Computed values

- orthorhombic antipolar ZrO₂ (space group No. 61, Pbca) containing scandium on 6.25% of its cation sites and charge-balancing oxygen vacancies on 1.56% of its O sites, clamped to the polar phase's (111) plane at +2% biaxial strain, in its own lowest orientation, one quasi-random Zr30Sc2O63 cell: LDA (remark: not checked against measurements) energy relative to the polar o-phase (Pca2_1) film -2.6 meV per formula unit
- amorphous SiO2 with 4.1 OH per nm², reaction [C6H4N3]* + Mo(CO)6 → [C6H4N3]Mo(CO)5* + CO at a full inhibitor layer of benzotriazole (bound by benzotriazole + OH* → C6H4N3* + H2O; 2.1 per nm²), less one molecule per cell,, 1.45 nm² cell, gas at 10 Pa: transition-state theory on r2SCAN+rVV10 (remark: not checked against measurements; from a constrained structure, not a true saddle; one patch of a glass that a learned potential made; the reference layer relaxed to a lower form; the slab has a lower form; with estimated vibrations) log10 of the pre-exponential factor for the reaction from the adsorbed state in s⁻¹ at 250 °C 12.9, lg(k/s⁻¹) for the reaction starting from the adsorbed state, 250 °C -1.1
- cyclo[CH₂CH₂CH₂CH₂CH₂CH]* → cyclo[CH₂CH₂CH₂CH₂CHCH]* + H* on Mo(111): harmonic transition-state theory on RPBE//rev-vdW-DF2 log10 of the forward rate constant in s⁻¹ at 200 °C 9.0, log10 of the forward rate constant in s⁻¹ at 300 °C 9.8, log10 of the forward rate constant in s⁻¹ at 400 °C 10.3, log₁₀(k_−1/s⁻¹), reverse step, per site with θ = 1 for each reacting adsorbate, T = 300 °C 8.1
- protonolysis reaction WOCl₄(g) + HCOOH(g) → WO(HCOO)Cl₃(g) + HCl(g): ωB97X-D3(BJ) activation entropy at 298 K and 1 bar relative to the separated reactants on the singlet surface -152.3 J/(mol K), change in zero-point energy on going from the free reactants to the singlet transition state -7.5 kJ/mol
- TS2 of aqueous Si-N scission by H₂PO₄⁻ (silicon nitride modeled as the cluster Si(OH)₃-NH₂), 3 further explicit waters, etchant at 1 mol/L, associative path; at this point: Si-N breaks: B3LYP-D4/C-PCM Si–N distance to the leaving group 2.647 angstrom, imaginary frequency magnitude 106 cm⁻¹
- Y,Ta-codoped polar orthorhombic ZrO₂ (Pca2₁) with 6.25% Y and 6.25% Ta on the cation sites, stress-free, one quasi-random Zr28Y2Ta2O64 cell, single domain, axis 1 the long one and 3 along the polarization as counted from fluorite: HSE06 (remark: not checked against measurements) piezoelectric tensor element e33 -1.43 C m⁻², piezoelectric tensor element e31 -2.13 C m⁻², piezoelectric tensor element e32 -1.78 C m⁻², piezoelectric tensor element e15 -0.33 C m⁻², piezoelectric tensor element e24 0.67 C m⁻²
- tetragonal (P42/nmc) ZrO2 with Sm on 6.25% of the cation sites and compensating vacancies on 1.56% of the O sites, stress-free, one quasi-random Zr30Sm2O63 cell: HSE06 on r2SCAN+rVV10 geometries (remark: not checked against measurements; 4f levels left out) highest occupied state relative to that of the ferroelectric Pca2_1 phase (anion alignment) -0.13 eV, anion-aligned conduction band edge, with the polar Pca21 phase's conduction band edge as zero 0.72 eV
- the gas-phase reaction B(CH2tBu)Cl2 → BCl2 + CH2tBu: PBE0-D3(BJ) (remark: not checked against measurements) ΔH_diss(298 K) of the bond 414.8 kJ/mol, entropy of reaction at 298 K and 1 bar 199 J/(mol K)
- gas-phase dissociative electron attachment e⁻ + SiI(OMe) → SiI⁻ + OCH3: PBE0-D3(BJ)//ωB97X-D3(BJ) (remark: not checked against measurements) thermochemical reaction threshold ΔE(0 K) 2.86 eV
- a-InGaZnO (In:Ga:Zn = 1:3:6), Zn atom (neighbours O at 1.97, 2.04 and 2.12 Å; H at 1.58 Å; nearest metal Zn at 2.78 Å; 1.58 Å from the defect) at an O vacancy holding two H (charge 0; as two H on metals; the missing O was bonded to 1 Ga and 3 Zn; nearest metals Ga at 1.9 Å, Zn at 2.0 Å, Zn at 2.0 Å, Zn at 2.3 Å and Ga at 3.4 Å): LAK on r2SCAN geometries (remark: such values missed their lab check; a learned potential made the glass; the sign means little, as η is near 1) ⁶⁷Zn NQCC (C_Q) 35.1 MHz, quadrupolar asymmetry 0.88
- amorphous HfO2 with 6.7 OH per nm², reaction HfCl4 → HfCl3* + Cl* at a full inhibitor layer of butylamine (bound by BuNH2 + OH* → C4H10N* + H2O; 4.2 per nm²), 1.19 nm² cell: r2SCAN+rVV10 (remark: not checked against measurements; from a constrained structure, not a true saddle; one patch of a glass that a learned potential made; other bonds change too) saddle-point energy relative to the isolated reactants -1.70 eV, shift of the transition-state energy by the inhibitor, inhibited less uninhibited surface, each at its best site 0.57 eV
- amorphous Al₂O₃ film on amorphous SiO₂, O atom (bonded to 3 Al at 1.79 to 1.84 Å; 2.5 Å from the defect's centre; 5.2 Å into the amorphous Al2O3 from the interface) at an O vacancy (charge -2; 4.4 Å into the amorphous Al2O3 from the interface) in a stack: HSE06 ΔSCF (remark: atoms' shifts narrowly missed their lab check; one small model of the interface; includes a wider rearrangement of the stack) XPS binding-energy shift of O 1s from the same atom's defect-free value -1.12 eV
- gas-phase reaction La(iBu)3 → La(iBu)2 + iBu: PBE0-D3(BJ) La-L bond length in the reactant (L = leaving ligand, bound through C) 2.474 angstrom, total Wiberg-Mayer bond index to the leaving ligand 0.79, relaxed force constant of the bond that breaks 119 N/m, q_Bader(LG), reactant (LG = leaving group) -0.60 e, ΔE_elec for dissociation into unrelaxed fragments 314 kJ/mol
- pristine Cu(111), reaction CoCp2 → C10H9Co* + H* (by C-H scission; CoCp2 = bis(cyclopentadienyl)cobalt) at a full inhibitor layer of butanethiol (bound by BuSH → C4H9S* + ½ H2; 6.1 per nm²), 1.48 nm² cell: optB88-vdW//r2SCAN+rVV10 (remark: not checked against measurements; a structure isn't fully relaxed; a surface atom is drawn up, over an unknown barrier; from a constrained structure, not a true saddle; includes a rearrangement of the surface; the inhibitors move aside, over an unknown barrier) saddle-point energy relative to the isolated reactants 3.25 eV, activation energy from the adsorbed state 3.75 eV, shift of the transition-state energy by the inhibitor, inhibited less uninhibited surface, each at its best site 3.24 eV
- bare Co(0001) surface, Si atom (in C6H18N3Si; bonded to 3 N, and to 3 Co of the surface) of reacted SiH(NMe2)3 (split into C6H18N3Si (on Co) and H (on Co)), coverage 1.19 per nm²: RPBE ΔSCF on r2SCAN+rVV10 geometries (remark: its lab check passed, but had no case like this; other products may be lower) BE(Si 2p3/2) relative to the Fermi edge with single-line experimental calibration 100.65 eV
- melt-quenched amorphous InGaZnO₄ (quench rate 3 K/ps), O atom (bonded to 2 In and 1 Ga; to 2 In, 1 Ga and 1 Zn without the defect; 3.16 Å from the defect) at an O vacancy holding one H (charge +1; as H on metal; the missing O was bonded to 1 In, 1 Ga and 2 Zn; nearest metals Zn at 1.7 Å, Zn at 1.8 Å, Ga at 2.1 Å, In at 3.0 Å and Zn at 3.2 Å): r2SCAN (remark: not checked against measurements; a learned potential made the glass; includes a lasting rearrangement of the glass; without the cell's charged background, about 0.2 eV higher per unit of positive charge; with the core hole its sign may differ) O 1s binding energy shift in the initial-state approximation, relative to the O mean in the pristine film -0.17 eV, initial-state O 1s core-level binding energy shift relative to the same atom in the defect-free structure -0.21 eV
- ZrO2 (space group Pca21), Re on Zr's site: r2SCAN with HSE06 band edges (remark: spin-orbit coupling matters here, and is left out; less sure for a partly filled d or f shell; the host's gap may be too narrow) (2+/3+) triple donor level above the valence band 1.71 eV, (2+/3+) triple donor level below the conduction band 3.79 eV, (+/2+) double donor level above the valence band 1.99 eV, (+/2+) double donor level below the conduction band 3.51 eV, (0/+) donor level above the valence band 3.11 eV, (0/+) donor level below the conduction band 2.39 eV
- the gas-phase abstraction TaF5 + SiCl3 → TaF4 + SiCl3F: ωB97X-D3(BJ) doublet TS entropy relative to isolated reactants (T = 298 K, p = 1 bar) -172.3 J/(mol K), ZPE contribution to ΔH‡ relative to the separated reactants on the doublet surface 2.2 kJ/mol
- (Zn, V)-codoped w-AlN with Zn on 16.7% and V on 8.33% of cation sites, stress-free, one quasi-random Al36Zn8V4N48 cell, single domain: r2SCAN (remark: not checked against measurements; the gap is narrow, which makes responses unsure) piezoelectric tensor element e33 1.33 C m⁻², piezoelectric tensor element e31 -0.45 C m⁻², piezoelectric tensor element e15 -0.21 C m⁻², e31,f -0.88 C m⁻²
- shorted ZrO₂-based FeCAP (Pca21 phase, (001) orientation) with CoSi₂(001) electrodes terminated by silicon, 8 cation planes thick, fluorite-type CoSi2 strained to fit the film, abrupt single-domain model, polarization counted from cubic fluorite: LDA on r2SCAN+rVV10 geometries (remark: the same calculation in HSE06 missed its lab check) electron SBH at the interface on the tail side of the polarization vector 1.09 eV, electron injection barrier at the electrode to which the polarization points 1.08 eV, hole Schottky barrier height with polarization pointing away from the interface 2.69 eV, hole Schottky barrier height with polarization pointing toward the interface 2.69 eV
- wurtzite GaN, Nᵢ–B_Ga pair, charge +2, spin 1/2, about Cs symmetry: r2SCAN on HSE06 geometries total boron spin population -0.01 electrons, total gallium spin population 0.10 electrons, total nitrogen spin population 0.91 electrons
- ruthenium interstitial in amorphous Ta₅₀Si₂₀N₃₀, relaxed from the largest voids, mean over sites: r2SCAN (remark: a learned potential made the glass) atoms-in-molecules (AIM) charge on Ru at the saddle of the easiest diffusion jump -0.97 e, volume assigned to ruthenium by Bader partitioning at the transition state of the lowest-activation-energy hop 18.3 Å³, magnetic moment of Ru at the saddle point of the lowest-barrier hop 0.0 μ_B, nearest-neighbour distance of Ru at the saddle point of the lowest-barrier hop 2.18 angstrom
- AbA CaC-stacked parallel heterobilayer of MoSe₂ atop WSe₂, sites lettered from the bottom, anions in capitals, strained to a common lattice: optB86b-vdW (remark: not checked against measurements; sensitive to the choice of valence shells) relative energy with respect to AbA BcB stacking 1.10 meV per unit cell, vertical distance between the nearest atomic planes of adjacent layers 3.186 angstrom
- clean (100) surface of TiN, O atom (bonded to C, and to Ti of the surface) of intact adsorbed EtCOOH, coverage 0.86 per nm²: RPBE ΔSCF on r2SCAN+rVV10 geometries (remark: not checked against measurements; at best metastable, as a reacted form is lower) core-level O 1s binding-energy shift (relative to O bonded to C in gaseous EtCOOH, after adding the adsorbate-free surface's work function) -2.78 eV
- BaSnO₃ crystallized in a perovskite lattice, (001) film at 0% biaxial strain, space group I4/mcm, pseudocubic axes a ≤ b: PBEsol (remark: the same calculation in PBEsol on the r2SCAN+rVV10 structure missed its lab check; its symmetry isn't settled; the gap is narrow, which makes responses unsure) a-axis high-frequency permittivity ε_∞ 4.97, electronic dielectric constant ε_∞ along b 4.99, optical permittivity ε_∞ along c 4.99
- CH₃NCH₂(a) → CH₃NCH(a) + H(a) on Ti₅Si₃(0001)-Si/Ti: rev-vdW-DF2 (remark: not checked against measurements; the program warned about an electronic state) ΔE of reaction with adsorbates at infinite separation -1.55 eV
- the aqueous cleavage of the Si-O bond of Si(OH)3-OSi(OH)3 (a cluster model of SiO2) by H3PO4, 3 further explicit waters, etchant at 1 mol/L, associative path: B3LYP-D4/C-PCM (remark: this method missed its lab check) G(top) − G(bottom) at 25 °C for the two points that set the ωB97M-V barrier 66.7 kJ/mol
- stack of α-In2Se3-type Ga2Se3 (fourfold side up), α-In2Se3-type Ga2Se3 (fourfold side down) and α-In2Se3-type Ga2Se3 (fourfold side down) (bottom to top) in AcBbA BcCaB CaAbC stacking, sites lettered from the bottom, anions in capitals: r2SCAN+rVV10 (remark: not checked against measurements; rough, as the gap is nearly or fully closed) layer 2 contribution to the CBM (layers counted from the bottom) 48 %, layer 3 contribution to the CBM (layers counted from the bottom) 3 %
- zinc-blende-type Zn₀.₆₇Mg₀.₃₃O alloyed with Be at a cation fraction of 8.33%, stress-free, one quasi-random Zn28Mg16Be4O48 cell: LDA (remark: not checked against measurements) a 4.434 angstrom
- (Ca, Hf)-codoped w-GaN with Ca on 4.17% and Hf on 4.17% of cation sites, stress-free, one quasi-random Ga44Ca2Hf2N48 cell, lowest unconstrained path found for polarization reversal in 48 formula units: r2SCAN (remark: not checked against measurements) polarization switching barrier 102.0 meV per formula unit
- gaseous ZrCl(NH2), name: amidochlorozirconium: r2SCAN-D4//ωB97X-D3(BJ) (remark: not checked against measurements) VDE of the anion 0.78 eV
- gas-phase reaction Zr(CH3O)(MeCp)2(CH3) → Zr(HCHO)(MeCp)2 + CH4: rev-vdW-DF2//PBE0-D3(BJ) (remark: not checked against measurements) reaction enthalpy at 298 K 73.9 kJ/mol